Computed values

- TiHgS<sub>2</sub> (P6<sub>3</sub>/mmc, No. 194): r2SCAN meta-GGA formation energy from the elements -1.11 eV atom⁻¹
- PrBiHf2O7 (Ima2): r2SCAN meta-GGA formation energy from the elements -3.21 eV atom⁻¹
- Ca2Mg3In (R-3m): isotropic Eliashberg theory in r2SCAN isotropic Eliashberg T<sub>c</sub> 0.0 K
- BaKSb (F-43m, No. 216), temperature: 900, bands: hse06, carriers: holes, doping: 19: phonons at Γ and the response to a field (r2SCAN) DC dielectric constant specified in the AMSET settings 9.0, polar phonon effective energy ħω_eff 16 meV